With LDA on r2SCAN+rVV10 geometries, we obtain for bulk rock salt (Fm-3m) AlN (remark: not checked against measurements) an E − E_bulk(wurtzite, P63mc) of 188.1 meV per cation.